{"compound": "CsRbH2S2", "space_group": "Pm, monoclinic", "method": "EV93", "calculated smallest direct gap [eV]": 3.808}
{"compound": "L21 TiCu2Al", "system": "biaxial ε∥ = +1.6%, (001) plane", "method": "optB88-vdW", "density of states within about 0.2 eV of the Fermi level [states/eV per atom]": 0.453, "mean Fermi velocity [10⁵ m/s]": 4.619, "energy relative to the unstrained cell [meV/atom]": 2.177, "mean in-plane stress, positive in tension [GPa]": 1.920}
{"compound": "Ca2PdZn2", "space_group": "C2/m, monoclinic", "method": "HSE", "density of states within about 0.4 eV of the Fermi level [states/eV per atom]": 0.422}
{"compound": "Ti4NbCo3", "space_group": "P4/mmm, tetragonal", "method": "PET-OMat-S (machine-learned potential)", "remark": "without LO-TO splitting", "highest zone-center phonon frequency [cm-1]": 299}
{"compound": "HgSiAsH", "space_group": "P3m1, trigonal", "method": "r2SCAN+rVV10", "remark": "doubtful: two programs disagree under rev-vdW-DF2", "lattice constant c [Å]": 7.865}
{"compound": "GaAl4N5", "space_group": "I4/m", "method": "DD-r2SCANH", "calculated band gap [eV]": 5.5}
{"compound": "ordered Mo0.5W0.5", "space_group": "Amm2, orthorhombic", "method": "r²SCAN", "remark": "doubtful", "density of states within about 0.2 eV of the Fermi level [states/eV per atom]": 0.448}
{"compound": "VNi6Bi", "space_group": "P4/mmm", "system": "-2% biaxial strain in the (001) plane", "method": "N12", "energy relative to the unstrained cell [meV/atom]": 7.450, "mean in-plane stress, positive in tension [GPa]": -5.174}